Computed values

Crystal  Space group  Case  Method  Remark  Result
diamond-cubic Ge  Fd-3m  interstitial C, charge +1, 1 unpaired electron, no free-carrier scattering  PBEsol (partly with r2SCAN force constants) + T-matrix and Boltzmann transport  the same calculation in r2SCAN missed its lab check on dopants that give free carriers; leaves out scattering by the defect's spin or reorientation; rough, as its electronic state depends on the k-points; the host's gap nearly or wholly closes in this functional; the force constants are rough; sensitive to a small gap between the defect's levels  lattice thermal conductivity at 300 K for a defect concentration of 1 × 10¹⁷ cm⁻³ 49.8 W/m·K; κL at 300 K with 1 × 10¹⁸ defects/cm³ 49.0 W/m·K; phononic thermal conductivity at 300 K with 1 × 10¹⁹ defects per cubic centimetre 43.4 W/m·K; 300 K lattice thermal conductivity at a defect density of 1E20 cm-3 27.4 W/m·K; phononic thermal conductivity at 300 K with 1 × 10²¹ defects per cubic centimetre 10.8 W/m·K
a-InGaZnO (In:Ga:Zn = 4:2:3)  -  O atom (neighbours Zn at 1.87 Å (which has 3 O), In at 2.08 Å (4 O), In at 2.17 Å (6 O); 2.66 Å from the defect) at an O vacancy (charge +1; the missing O was bonded to 2 In and 2 Zn; nearest metals In at 1.9 Å, Zn at 2.2 Å, In at 2.3 Å, Zn at 2.6 Å and In at 3.4 Å)  HSE06 on r2SCAN geometries  a learned potential made the glass; this form is never the stable one in HSE06  atomic s spin population ρs in the PAW sphere 0.005 electrons; p-orbital spin population in the atom's PAW sphere 0.057 electrons
clean anatase TiO2(101) with adsorbed SF4  -  coverage 0.86 per nm², reacted: split into SF3 (on O) and F (on Ti), 1 S-F bond opened  r2SCAN+rVV10  -  Σq_Bader over the original adsorbate atoms -0.09 e; adsorption-induced vacuum level shift 0.47 eV
HfRhSi  Pnma  r2SCAN structure, axes b < a < c  HSE06  -  average Fermi velocity 3.48 ×10⁵ m/s
trimethyl(pyrrolidino)silane adsorbed on Si(100)-(2×1), with one Cl on each dimer atom  -  intact molecule, surface coverage 0.85 nm^-2  r2SCAN+rVV10  -  Q_Bader(adsorbate), net 0.04 e; adsorption-induced vacuum level shift -0.18 eV
amorphous InGaZnO4 (cooled at 270 K/ps)  -  Zn atom (bonded to 4 O; 2.83 Å from the defect) at an O vacancy (charge 0; the missing O was bonded to 1 In, 1 Ga and 2 Zn; nearest metals In at 1.6 Å, Zn at 1.8 Å, Ga at 2.3 Å, Zn at 2.8 Å and Ga at 3.4 Å)  r2SCAN  not checked against measurements; a learned potential made the glass; with the core hole its sign may differ  initial-state Zn 1s core-level binding energy shift relative to the Zn average in the defect-free film 0.33 eV; initial-state zinc 1s core-electron binding energy minus that of the same atom without the defect 0.23 eV
transition state for O diffusion into Nb(110)  -  1.6 × 10¹⁴ O atoms/cm², between the preferred adsorption site and the preferred site up to 2.15 Å below the surface  rev-vdW-DF2  -  lower of the two O vibrational frequencies perpendicular to the path (host atoms fixed) 387 cm-1; higher of the two O vibrational frequencies perpendicular to the path (host atoms fixed) 522 cm-1
a-InGaZnO (In:Ga:Zn = 3:1:2)  -  Zn atom (bonded to 4 O; 3.99 Å from the defect) at interstitial H (charge +1; as a hydroxyl; nearest metals In at 2.6 Å, In at 2.7 Å, In at 2.8 Å, Ga at 2.8 Å and In at 2.9 Å)  LAK on r2SCAN geometries  such values missed their lab check; a learned potential made the glass  C_Q (e²qQ/h) of ⁶⁷Zn 18.0 MHz
Ca/Nb co-substituted Pca2₁ ZrO2 (Ca on 3.12% of cation sites, Nb on 6.25% of cation sites)  -  zero pressure, one Zr29Nb2CaO64 SQS  HSE06  -  orientationally averaged static dielectric constant, clamped cell 25.9; ε11^S (static, a = long axis) 21.7; clamped static relative permittivity along b 28.4; low-frequency dielectric constant along [001], the polar axis, at constant strain 27.6
WSi2  #139  C11b structure, [100] tension at a constant hydrostatic pressure of 8 GPa, other stress components relaxed, stress and strain relative to the hydrostatic state  r2SCAN  -  minimum eigenvalue of the acoustic tensor at 10% tensile strain 123.3 GPa; minimum eigenvalue of the acoustic tensor at 12.5% tensile strain 98.9 GPa
hcp Ru (20-21)[1-210] symmetric tilt grain boundary containing Si  -  area per solute atom of 0.72 nm²  PBEsol  the same calculation in r2SCAN missed its lab check  segregation energy at the most stable site, relative to a substitutional site in bulk Ru (negative = favorable segregation) -0.68 eV
amorphous SiO2 surface at a coverage of 4.1 Si-CH3 groups per nm²  -  surface O atom (bonded to Si, and to O of the adsorbate; 1.5 Å below the adsorbate-free surface's top heavy atom) beside adsorbed atomic O, surface coverage 0.69 nm⁻²  r2SCAN on r2SCAN+rVV10 geometries  one small patch, and a learned potential made the glass; at best metastable, as a reacted form is lower; a bond of the surface opens  ground-state q_Bader(O) -0.82 e